First-principles data

[TASK] Zn2PBr in I-42d, -1.5% strain along the [001] axis, no transverse cell relaxation: computed smallest valence-to-conduction band gap at the same k-point = 3.568 eV
[rVV10] Pt4Te4SSe3 in Cm (remark: doubtful): cell angle beta (conventional cell) = 91.02 °